First-principles data

F6 K2 Li1 Lu1 [Fm$\bar{3}$m] by r²SCAN => magnetization M 0.0 μB per atom
RbLiF2 [C2/c] by r²SCAN => calculated density 3.47 g cm⁻³, energy relative to competing phases 7 meV per atom, energy of cohesion 4.02 eV per atom
Cl6 Cr1 Li1 Tl2 [P$\bar{3}$m1] by r2SCAN+U => magnetization M 0.0 μB per atom
P1 S4 Sc1 Th2 [Pmc2$_{1}$] by r²SCAN => magnetization M 0.0 μB per atom
Br1 Cs1 F5 Ru1 [P2$_{1}$/m] by r2SCAN+rVV10 => magnetization M 0.0 μB per atom
hexagonal TiB$_{2}$ by PBE => calculated density 4.50 g cm⁻³, energy of cohesion 6.99 eV per atom, N(E$_{F}$) 0.13 per eV per atom [measured: density = 4.52 g/cm³ (AlB2 type, X-ray density), cohesive energy = 445 kcal/mol (derived from the formation enthalpy)]
Co3 Cu1 O4 [Cmce] by r2SCAN+U => calculated min. direct gap 1.09 eV
C1 Nb2 Pb1 [P$\bar{3}$m1] by r²SCAN => shear modulus of elasticity 29 GPa, Young's modulus E 78 GPa
Ca(OH)2·3H2O [P1] by r2SCAN+D3 => calculated density 2.00 g cm⁻³
Cr3 K1 S5 [C2/m] by r²SCAN => heat of formation -1.1 eV per atom
F6 Rb1 Ta1 [Fm$\bar{3}$m] by r2SCAN0 => cell volume per atom 26 Å^3/atom
As2 Pt1 Rb2 [Cmcm] by PBE => magnetization M 0.0 μB per atom
Br2 Cl2 Cu1 K2 [Cmmm] by r2SCAN+rVV10 => cell volume per atom 30 Å^3/atom
Ni4 P2 Sr1 [P4$_{2}$/mnm] by r²SCAN => magnetization M 0.0 μB per atom
K2 O6 Os1 Ta1 [Fm$\bar{3}$m] by r²SCAN => μ_0M_s 0.00 T
Ca2 Cl6 Pb1 [P$\bar{6}$2m] by r2SCAN+rVV10 => calculated density 3.94 g cm⁻³, energy relative to competing phases 55 meV per atom, energy of cohesion 4.02 eV per atom